First-principles data

When As4In3Te2Zn3(101) surface (space group P-4m2, #115) is calculated with r²SCAN+rVV10, the surface formation energy is 0.65 J/m². We ran r²SCAN+rVV10 on F5RbSi(101) surface (space group P2_12_12_1, #19) (remark: perhaps lowered by a distortion) and found that its surface formation energy is 0.35 J/m². We ran DFT-r2SCAN on Li2N2Ti(110) surface (space group Ibca, #73) and found that its surface formation energy is 1.74 J/m². When Gd2Hf2O7(331) surface (space group Fd-3m, #227) is calculated with DFT-r2SCAN, the surface formation energy is 1.33 J/m². When HfO4Ti(001) surface (space group C2, #5) is calculated with DFT-r2SCAN, the surface formation energy is 1.20 J/m². When C2CaO6Sr(01-12) surface (space group R-3, #148) is calculated with DFT-r2SCAN, the surface formation energy is 0.57 J/m². We ran r²SCAN+rVV10 on CaInSe8Y3Zn(0001) surface (space group R3m, #160) and found that its surface formation energy is 0.51 J/m². When the (010) surface of CrVO4-type VPO4 (space group Cmcm) is calculated with DFT-r2SCAN, the surface formation energy is 0.93 J/m². We ran DFT-r2SCAN on the (311) surface of Mg3Ni20B6 (space group Fm-3m) (no spin) and found that its surface formation energy is 2.45 J/m². We ran DFT-r2SCAN on AlFe4Si3(10-14) surface (space group R3, #146) and found that its surface formation energy is 2.17 J/m². We ran r²SCAN+D4 on ITe(11-20) surface (space group P-3m1, #164) and found that its surface formation energy is 0.26 J/m². We ran DFT-r2SCAN on HfLu2O4S5Zn4(100) surface (space group C222, #21) and found that its surface formation energy is 0.80 J/m².